DFT results

| Crystal | Symmetry | Case | Functional | Result |
|---|---|---|---|---|
| 3R graphite (C) | - | - | TPSS | calculated gap between filled and empty levels 0.000 eV |
| Ba2In2O5 | C2/c | Zn substituting for In, 1 in 8 | HSE06 | calculated gap between filled and empty levels 1.722 eV; net spin moment of the cell 1 μB; largest spin moment on one atom 0.578 μB |
| CuSO4 | - | sheet | HSEsol | calculated gap between filled and empty levels 3.368 eV; largest spin moment on one atom 0.739 μB |
| In3Ga3As2Sb4 | Pmm2 | substitutional Al on the Ga site (Al(Ga)) (site 1 of 3), 1 in 6 | r²SCAN+D3(BJ) | calculated gap between filled and empty levels 0.163 eV |
| CrAuSe4 | P2/m | Mo substituting for Cr, 1 in 4 | r²SCAN+rVV10 | calculated gap between filled and empty levels 0.056 eV |
| TaTe4 | C2/c | substitutional Ni on the Ta site (Ni(Ta)), 1 in 6 | r²SCAN+rVV10 | calculated gap between filled and empty levels 0.000 eV |
| zinc-blende GaSb | - | substitutional Te on the Ga site (Te(Ga)), 1 in 16 | PBEsol | calculated gap between filled and empty levels 0.000 eV |
| In6P2As3Sb | P1 | substitutional Si on the P site (Si(P)) (site 1 of 2), 1 in 4 | PBEsol | calculated gap between filled and empty levels 0.000 eV |
| In5Ga2As7 | I-4m2 | - | r²SCAN+D4 | calculated gap between filled and empty levels 0.177 eV |
| In4Al3Sb7 | Cm | neutral O at an interstitial site (O(i)), 42-atom cell | PBEsol | calculated gap between filled and empty levels 0.046 eV |
| wurtzite-stannite Cu2CdGeSe4 | - | - | PBE0 | calculated gap between filled and empty levels 1.579 eV |
| Sb2Se2Te | R3m | substitutional Si on the Te site (Si(Te)), 25% Si | TM | calculated gap between filled and empty levels 0.000 eV |
| CaInVF6 | P312 | - | r²SCANh | calculated gap between filled and empty levels 2.454 eV; largest spin moment on one atom 1.656 μB |
| MgScZrIr | F-43m | substitutional Ti on the Sc site (Ti(Sc)), 25% Ti | WC | calculated gap between filled and empty levels 0.000 eV |
| MgCdSi2P4 | I-4 | Bi substituting for Cd, 1 in 4 | HSE06 | calculated gap between filled and empty levels 0.000 eV |
| ZrS3 | P21/m | substitutional Ag on the Zr site (Ag(Zr)), 25% Ag | HSE06+D3(BJ) | calculated gap between filled and empty levels 0.000 eV |
| KAgF4 | I4/mcm | substitutional O on the F site (O(F)), 3.12% O | PBEsol | calculated gap between filled and empty levels 0.411 eV |
| GaAlAsSb | R3m | - | r²SCAN+D3(BJ) | calculated gap between filled and empty levels 0.126 eV |
| MgCd4Zn3O8 | P3m1 | neutral Cd interstitial, 48-atom cell | PBEsol | calculated gap between filled and empty levels 0.000 eV |
| Ga3NP2 | R3 | Se substituting for P (site 2 of 2), 1 in 8 | OFR2 | calculated gap between filled and empty levels 0.000 eV |
| Cd2Hg8S5Se5 | Cm | substitutional Sb on the Se site (Sb(Se)) (site 2 of 5), 20% Sb | HSE06 | calculated gap between filled and empty levels 0.000 eV |
| CdHg3Zn4S8 | P3m1 | neutral Hg vacancy (V(Hg)) (site 1 of 3), 48-atom cell | r²SCAN0 | calculated gap between filled and empty levels 0.000 eV |
| Ga3AlP3Sb | Amm2 | neutral Al-on-P antisite (Al(P)) (next to 4 Ga), 32-atom cell | SG4 | calculated gap between filled and empty levels 0.000 eV |
| CdHg7S4Se4 | Pm | neutral S-on-Se antisite (S(Se)) (site 1 of 4), 32-atom cell | LDA | calculated gap between filled and empty levels 0.000 eV |
| NaCl-type SnSe | - | substitutional Hf on the Sn site (Hf(Sn)), 3.7% Hf | r2SCAN | calculated gap between filled and empty levels 0.000 eV |
| In3Ga2P2Sb3 | C2 | substitutional Pb on the In site (Pb(In)) (site 1 of 2), 1 in 9 | vdW-DF2 | calculated gap between filled and empty levels 0.000 eV |
| In3AlAs2Sb2 | R3m | substitutional Sn on the In site (Sn(In)) (next to 1 As and 3 Sb), 1 in 12 | SCAN | calculated gap between filled and empty levels 0.000 eV |
| Gd2SiO5 | P21/c | substitutional Sm on the Gd site (Sm(Gd)) (9-fold site), 1 in 8 | HISS | calculated gap between filled and empty levels 5.602 eV; net spin moment of the cell 54 μB; largest spin moment on one atom 6.878 μB |
| LT-TiPtGe | - | substitutional vanadium on the Ti site, 1 in 8 | HSE06 | calculated gap between filled and empty levels 0.557 eV; net spin moment of the cell 1 μB; largest spin moment on one atom 1.689 μB |
| Sr2CuF6 | Cmce | substitutional Al on the Cu site (Al(Cu)), 1 in 4 | PBEsol | calculated gap between filled and empty levels 0.000 eV |
| ZrSn3S4Se4 | C2/m | substitutional Br on the S site (Br(S)) (next to 2 Sn and 1 Zr), 1 in 8 | LDA | calculated gap between filled and empty levels 0.000 eV |
| Sc4H11F | Cm | neutral H vacancy (V(H)) (site 7 of 11), 32-atom cell | r2SCAN | calculated gap between filled and empty levels 0.000 eV |